compound  symmetry  case  method  remark  result
decomposition of adsorbed Al(acac)(N(CH3)2)2 to adsorbed Al(N(CH3)2)2 and adsorbed acetylacetonate on the Al/Ru-terminated (110) surface of RuAl  -  acac: acetylacetonate  harmonic transition-state theory on r2SCAN+rVV10//rev-vdW-DF2  the same calculation in rev-vdW-DF2 missed its lab check on barriers; the slab's lower magnetic state isn't used  log10 of the forward rate constant in s⁻¹ at 200 °C 6.5; log10 of the forward rate constant in s⁻¹ at 300 °C 7.9; log10 of the forward rate constant in s⁻¹ at 400 °C 8.9; log10 of the backward rate constant in site⁻¹ s⁻¹ at 300 °C and unit coverages 12.4; log10 γ at 300 °C, γ = reaction probability per gas-surface collision 0.0
amorphous indium gallium zinc oxide with an atomic ratio of In:Ga:Zn = 3:2:1  -  Ga atom (neighbours O at 1.84, 1.90, 1.93 and 1.95 Å; H at 1.69 Å; nearest metal Zn at 2.93 Å; 1.69 Å from the defect) at an O vacancy with one H 6.8 Å away (charge +1; as H on metal; the missing O was bonded to 2 In, 1 Ga and 1 Zn; the metals nearest to the vacant site are Zn at 1.9 Å, In at 1.9 Å, Ga at 2.3 Å, In at 2.5 Å and In at 3.4 Å)  r2SCAN  not checked against measurements; a learned potential made the glass; includes a lasting rearrangement of the glass; without the cell's charged background, about 0.2 eV higher per unit of positive charge; with the core hole its sign may differ  initial-state Ga 1s core-level binding energy shift relative to the Ga average in the defect-free film -0.26 eV; initial-state ΔBE(Ga 1s) vs. the same atom without the defect 0.22 eV
a-HfO2 on a-SiO2  -  Hf atom (bonded to 6 O at 1.98 to 2.13 Å; 3.5 Å from the defect's centre; 3.4 Å into the amorphous HfO2 from the interface) at interstitial H (charge +1; 5.8 Å into the amorphous HfO2 from the interface) in a stack  r2SCAN ΔSCF on HSE06 geometries  atoms' shifts narrowly missed their lab check; one small model of the interface; the frozen core made Hf's shifts 21% too large in test molecules  Hf 4f CLS vs. the same atom with the defect absent 0.13 eV
am-In2O3  -  O atom (bonded to 3 In; 2.71 Å from the defect) at an O vacancy holding one H (charge -1; as H on metal; the missing O was bonded to 4 In; nearest metals In at 1.9 Å, In at 2.2 Å, In at 2.4 Å, In at 2.4 Å and In at 3.4 Å)  r2SCAN  such values missed their lab check; a learned potential made the glass; it may ionize in a larger cell; metals trap two of the electrons, and in HSE06 such forms are almost never as stable as charge +1; includes a lasting rearrangement of the glass  ¹⁷O quadrupole coupling constant (C_Q) 4.94 MHz; electric-field-gradient (EFG) asymmetry η 0.41
Rh(EtCp)(CO)2 adsorbed on Rh(111) precovered with 1.3 (EtCp) per nm²  -  lateral cell area: 1.57 nm²  rev-vdW-DF2  -  adsorbate net charge from Bader charge analysis -0.31 e; adsorption-induced work function change -0.13 eV; largest harmonic frequency of the adsorbed species 3148 cm⁻¹
gas-phase dissociative ionization e⁻ + InCl(NEt2) → InCl + NEt2⁺ (rearranged) + 2 e⁻  -  -  CCSD(T)//ωB97X-D3(BJ)  not checked against measurements  0 K thermochemical threshold energy 5.65 eV
hydroxylated (-111) surface of monoclinic HfO2 with 2.3 terminal and 2.3 bridging OH groups per nm²  -  O atom (in MoO2; bonded to Mo) of the adsorbed product of the step O-H* + O-MoO2Cl* → (O)2MoO2* + HCl (earlier: MoO2Cl2 binds at O-H and loses Cl as HCl), adsorption density 0.76 nm⁻²  r2SCAN ΔSCF on r2SCAN+rVV10 geometries  its lab check passed, but had no case like this; the product may have lower forms  O 1s binding energy (referenced to the vacuum level of the adsorbate-free surface, calibrated to one measured line) 535.30 eV; O 1s CLS relative to the substrate component 0.10 eV; O 1s core-level shift excluding final-state screening, relative to the same line of the substrate 0.23 eV; final-state contribution to the O 1s core-level shift relative to the substrate peak -0.13 eV
Si(100)-(2×1), with one F on each dimer atom  -  F atom (bonded to Si of the surface; one of 3 alike) of reacted NF3 (split into N (on Si) and 3 × F (on Si)), coverage 0.85 per nm²  HSE06 ΔSCF on r2SCAN+rVV10 geometries  other products may be lower  F 1s binding energy (referenced to the vacuum level of the adsorbate-free surface, calibrated to one measured line) 693.07 eV
Ru(0001) with one fcc-bound H atom per top-layer Ru atom  -  C atom (in C8H23N2Si; bonded to 2 H, N and C; C-N 1.50 Å, C-C 1.51 Å; one of 2 alike) of reacted SiH2(NEt2)2 (turned into C8H23N2Si (with H from the slab, on Ru)), adsorption density 0.63 nm⁻²  r2SCAN ΔSCF on r2SCAN+rVV10 geometries  its lab check passed, but had no case like this; other products may be lower  C 1s binding energy (referenced to the Fermi level, calibrated to one measured line) 286.63 eV
amorphous In-Ga oxide (In:Ga = 1:1)  -  Ga atom (bonded to 5 O; 3.55 Å from the defect) at an O vacancy (charge +2; the missing O was bonded to 2 In and 1 Ga; nearest metals In at 1.9 Å, In at 2.3 Å, Ga at 2.6 Å, Ga at 3.1 Å and In at 3.2 Å)  r2SCAN  not checked against measurements; a learned potential made the glass; without the cell's charged background, about 0.2 eV higher per unit of positive charge; with the core hole its sign may differ  initial-state Ga 1s core-level binding energy shift relative to the Ga average in the defect-free film -0.26 eV; initial-state ΔBE(Ga 1s) vs. the same atom without the defect 0.02 eV
(Mg, Mo) co-doped monoclinic HfO2 (P21/c) with 3.12% Mg and 3.12% Mo on the cation sites  -  unstressed, disorder represented by a single Hf30MgMoO64 quasirandom cell  LDA  not checked against measurements  mean high-frequency relative permittivity 5.13
surface reaction HF(ads) → F(ads) + H(ads) on Co/Si-terminated CoSi2(110)  -  -  rev-vdW-DF2  this method missed its lab check  forward activation barrier from the adsorbed reactant 0.37 eV; transition-state level on the energy profile, with the gas-phase reactant as zero 0.15 eV
amorphous HfO2 on amorphous In3GaZn2O8  -  Hf atom (bonded to 6 O at 2.00 to 2.33 Å; 2.2 Å from the defect's centre; at the interface) at an O vacancy (charge +2; 0.1 Å into the amorphous HfO2 from the interface) in a stack  r2SCAN ΔSCF on HSE06 geometries  atoms' shifts narrowly missed their lab check; one small model of the interface; includes a wider rearrangement of the stack; atoms move off their sites; the frozen core made Hf's shifts 21% too large in test molecules  Hf 4f CLS vs. the same atom with the defect absent 0.43 eV
4H-carborundum  No. 186  yttrium atom occupying a silicon lattice site (Y(Si)), at the k site of Si, total magnetic moment 0 μ_B for q = +1 and 1 μ_B for q = 0  HISS  the spin is unsure; may be a broken-symmetry spin state; this method missed its lab check  (0/+) donor level above the valence band 0.49 eV; (0/+) donor level below the conduction band 3.19 eV
O diffusion along the Σ5 (310)[001] symmetric tilt grain boundary in fcc Ir  -  -  PBEsol  the same calculation in r2SCAN missed its lab check  sum of migration energy along [001] and any defect formation energy 1.39 eV; sum of migration energy along [1-30] and any defect formation energy 0.92 eV; activation energy difference relative to bulk diffusion, along the easiest direction -1.73 eV; Q_gb − Q_v + E_seg (minimum over directions, E_seg < 0 for segregation) -3.40 eV
a-InZnO (In:Zn = 2:1)  -  In atom (bonded to 6 O at 2.12 to 2.28 Å), no defects, quench #4  r2SCAN with semicore states  such values missed their lab check, which had only other elements; a learned potential made the glass  ¹¹⁵In quadrupolar coupling constant C_Q 142 MHz
(101) face of alpha-cristobalite SiO2 carrying 4.9 hydroxyls per square nanometre as single silanols  -  surface O atom (bonded to Si, and to Ru of the adsorbate; 0.4 Å below the adsorbate-free surface's top heavy atom) beside the adsorbed product of the step O-Ru(C5H5)* + HCOOH → O-Ru(O2CH)* + CpH (earlier: RuCp2 binds at O-H and loses Cp as CpH), adsorption density 0.61 nm⁻²  r2SCAN ΔSCF on r2SCAN+rVV10 geometries  its lab check passed, but had no case like this; the product may have lower forms  O 1s binding energy (referenced to the vacuum level of the adsorbate-free surface, calibrated to one measured line) 536.45 eV; O 1s CLS relative to the substrate component -1.52 eV; O 1s core-level shift excluding final-state screening, relative to the same line of the substrate -0.56 eV; final-state contribution to the O 1s core-level shift relative to the substrate peak -0.96 eV
wurtzite GaN  P63mc  Zn on Ga's site next to interstitial F, in its lowest form at each charge  DD-r2SCAN  not checked against measurements  (-/0) acceptor level above the valence band 1.31 eV; dε(0/-1)/dP, referenced to the VBM 1 meV/GPa; pressure derivative of the (0/-1) level depth below the conduction-band minimum 37 meV/GPa
Ti2CN  I41/amd  Sn on Ti's site, an ordered alloy  PBEsol on r2SCAN geometries  not checked against measurements  solution energy of Sn relative to bulk Sn and bulk Ti 6.49 eV
an O vacancy with added NH near the interface of amorphous SiO2 on amorphous InGaZnO4  -  2.2 Å into the amorphous InGaZnO4 from interface 1  r2SCAN  one site in one model; not checked against measurements  dissociation energy into the defect plus a free NH radical (positive if bound), charge +1 conserved 3.78 eV; dissociation energy into the defect plus a free NH radical (positive if bound), charge 0 conserved 4.79 eV
gold  -  sulfur substitutional (S(Au))  PBEsol  this method missed its lab check  ΔE_f at a hydrostatic volume change ΔV/V_0 = -1.5% 16 meV; ΔE_f at a hydrostatic volume change ΔV/V_0 = +1.5% -27 meV; E_f(ε) − E_f(0) for biaxial strain ε = -2% in the (111) plane, most favorable orientation -29 meV; ΔE_form (-1% strain, uniaxial stress ∥ [100], most stable orientation) -2 meV; ΔE_form (+1% strain, uniaxial stress ∥ [100], most stable orientation) -6 meV
Zn_Al at the Al-terminated θ-CuAl2(001)/TiN(001) coincidence interface  -  substitutional on Al (1.0 Å from the interface plane, one solute per 0.72 nm²), 1:4 commensurate cells, misorientation 0°, TiN strains 0.3% and 0.3%  r2SCAN  not checked against measurements; an idealized interface, with no sites tried inside the TiN  segregation energy E_seg (zero: solute substituting in bulk CuAl2, negative: bound) -0.04 eV
a-InZnO (In:Zn = 5:1)  -  Zn atom (neighbours O at 1.95, 2.00 and 2.07 Å; H at 1.65 Å; nearest metal In at 3.10 Å; 1.65 Å from the defect) at an O vacancy holding two H (charge 0; as two H on metals; the missing O was bonded to 2 In and 1 Zn; nearest metals Zn at 2.0 Å, In at 2.2 Å, In at 2.5 Å, Zn at 2.7 Å and In at 3.5 Å)  r2SCAN ΔSCF  not checked against measurements; a learned potential made the glass; includes a lasting rearrangement of the glass  Zn 2p chemical shift in binding energy, referenced to the average of all Zn sites in the defect-free film 0.25 eV
sphalerite (zinc monosulfide)  -  aluminum-hydrogen pair (Al(Zn)–H(i)), global-minimum configuration found for each charge state  r2SCAN  the pair may not be bound; not checked against measurements  lowest principal value of the elastic dipole tensor for q = +2, E_F = E_VBM (positive = expansive) 8.1 eV; second-largest principal value of the elastic dipole tensor P_ij at q = +2 with the Fermi level at the valence band edge (positive sign for expansion) 8.6 eV; highest elastic dipole principal value for the defect with charge +2, Fermi level at the top of the valence band (expansion positive) 11.3 eV
clean (0001) surface of cobalt  -  C atom (bonded to H, 2 C and Mo, and to Co of the surface) of intact adsorbed Mo(C6H6)2, adsorption density 1.19 nm⁻²  RPBE ΔSCF on r2SCAN+rVV10 geometries  not checked against measurements; partly dissociated, with a bond stretched by over 18%  core-level C 1s binding-energy shift (relative to C bonded to H, 2 C and Mo in gaseous Mo(C6H6)2, after adding the adsorbate-free surface's work function) -0.91 eV
alpha-quartz germanium(IV) oxide  -  aluminum-nitrogen pair (Al(Ge)–N(O)), charge +1, C1 symmetry, local vibrational mode: the 2nd highest of 5 found about its light atoms, in a phonon gap  HSE06 at r2SCAN's lattice  its lab check passed, but had no case like this  harmonic vibrational frequency 713 cm⁻¹
As on Ga's site near the interface of Al2O3 on As-terminated GaAs(001)  -  8.1 Å into the GaAs from interface 2, the lower As-terminated (001) face of GaAs against Al2O3, at a site bonded to 4 As  HSE06  one site in one model; this method missed its lab check  vertical transition level relative to the valence band maximum of GaAs, q = +1 → 0 0.81 eV; ionic relaxation energy in charge state 0 after a vertical transition from charge state +1 0.13 eV; vertical transition level relative to the valence band maximum of GaAs, q = 0 → +1 0.55 eV; ionic relaxation energy in charge state +1 after a vertical transition from charge state 0 0.13 eV; mass-weighted distortion ΔQ (+1/0) 2.0 amu^½ Å
TiN  Fm-3m  open step along [11-2] on the N-ended (111) surface, unreconstructed, one layer high, from the vicinal (243) surface with terraces 8.9 Å wide, lowest-energy edge termination in PBEsol at midway chemical potentials, whose least coordinated atom is N with 3 neighbours, with 1 fewer N atom per period than the crystal and its terraces would have, for the N atom with 5 neighbours within 2.53 Å  PBEsol  -  outward displacement from the bulk position normal to the vicinal surface -0.09 Å; mean bond strain with respect to the bulk crystal -1.9 %
beta-Si3N4  P63/m  Al on Si's site next to Si on N's site, on the N site with 3 Si neighbours at a mean 1.73 Å, net spin 0 μB at charge 0 and 1 μB at charge -1, in a metastable form at charge -1  DD-r2SCAN  one charge is never the lowest (negative U); the pair isn't bound at some charges; such values missed their lab check  reorganisation energy λ for q = 0, starting at the q = -1 equilibrium geometry 1.27 eV; Huang–Rhys S of the final charge state 0 after a vertical transition at the geometry of charge state -1 22; effective mode energy in charge state 0, one-dimensional 0/-1 configuration coordinate 51 meV; reorganisation energy λ for q = -1, starting at the q = 0 equilibrium geometry 1.48 eV; Huang–Rhys S of the final charge state -1 after a vertical transition at the geometry of charge state 0 44; effective mode energy in charge state -1, one-dimensional 0/-1 configuration coordinate 30 meV
a shorted capacitor of polar (Pca21) Hf0.5Zr0.5O2 (001) between W(110) electrodes  -  8 cation planes thick, ordered alloy, bcc W strained to fit the film, abrupt single-domain model, polarization counted from cubic fluorite, with W in place of all the outermost cations and 1 O added for each outermost cation at its top interface, polarized toward the top interface  r2SCAN+rVV10  not checked against measurements  out-of-plane internal field E_int in the film (positive if parallel to the polarization) 0.0 MV/cm
clean NiO(100) surface  -  etch step *OH + *OH → *O + H2O(g) (H2O forming from OH and a neighbouring OH; once the site has reacted with 2 HBr), A = 1.38 nm² per surface cell  HSE06-D3(BJ)//r2SCAN+rVV10  not checked against measurements; a higher saddle may lie on the way; includes a rearrangement after desorption; no Hubbard U; the initial surface may have a lower form  effective barrier including desorption, defined as the largest rise from any state to a later state 1.84 eV
Si–Si oxidation by ClO⁻(aq) in silicon modeled as the Si(SiH3)2F-SiH3 cluster  -  3 extra explicit H2O, [etchant] = 1 M, multistep oxidation pathway  PBE0-D3(BJ)/SMD//B3LYP-D4  this method missed its lab check; no saddle was found, so a constrained structure stands in for it  G(TS1) − G(separated reactants) for Si–O formation at 25 °C 39.9 kJ/mol